## bulk GaP (F-43m) in which 3.12% of the gallium sites are occupied by carbon (impurity density 7.7×10²⁰ cm⁻³), periodic array of neutral dopants, at the undoped r2SCAN lattice, site symmetry -43m
DFT (r2SCAN) results
remark: not checked against measurements
average C nearest-neighbor distance: 2.035 Å
deviation of the carbon position from the ideal site: 0.00 Å
mean bond distance between the atom to be replaced and its first neighbours in the perfect host crystal: 2.361 Å